{"compound": "gaseous CoCp(CO)(NCMe)", "system": "name: (acetonitrile)(carbonyl)(cyclopentadienyl)cobalt", "method": "ωB97X-D3(BJ)", "remark": "a ground state's spin is unsure", "min. Co-C distance (centre to ligand) [Å]": 1.740, "largest Co–C separation between centre and ligand [Å]": 2.124, "d(Co–N) [Å]": 1.860, "C–Co–Cp bond angle [degrees]": 134, "C–Co–N interatomic angle [degrees]": 95, "angle subtended at Co by the cyclopentadienyl ring centre and the N atom [degrees]": 131}